First-principles data

compound & space group & case & functional & substitution energy [eV] \\
\hline
CeCo2Si2 & I4/mmm & La substituting for Ce, 1 in 5 & r2SCAN meta-GGA & 0.29 \\